Simulation summary

ordered GaTe0.5Se0.5 (space group P-6m2, No. 187), biaxially strained by -3% in the (0001) plane, cell otherwise fixed | PBE+D3(BJ) | hole mass (harmonic mean over directions) 0.236 m_e | energy relative to the unstrained cell 17.58 meV/atom | mean in-plane stress, positive in tension -3.526 GPa
ordered Ga0.75Al0.25P (space group P3m1, No. 156), +1% axial strain in the [0001] direction | WC | hole mass (harmonic mean over directions) 0.278 m_e
Hf1 O6 Zr2 (space group C2, No. 5), -3% axial strain in the [001] direction | PW91 (remark: doubtful) | hole mass (harmonic mean over directions) 1.867 m_e
N2 Sr1 Zn2 (space group P-3m1, No. 164) | PBE | hole mass (harmonic mean over directions) 0.179 m_e
ordered SnS1.25Se0.75 (space group R3m, No. 160), -0.8% (0001) biaxial strain | PBE (remark: doubtful) | hole mass (harmonic mean over directions) 1.044 m_e
Al4TeSe2S, sheet, +4% uniaxial strain in its plane, at right angles to a shortest lattice vector, other dimensions held | PBEsol+D3 | hole mass (harmonic mean over directions) 0.235 m_e | energy relative to the unstrained cell 9.750 meV/atom | uniaxial stress, positive in tension 2.620 N/m
Ge1 N8 Si4 Ti1 (space group Pm, No. 6) | PBE | hole mass (harmonic mean over directions) 1.053 m_e
Pb4 S1 Se2 Te1 (space group Pm, No. 6) | r2SCAN+rVV10 (remark: doubtful) | hole mass (harmonic mean over directions) 0.178 m_e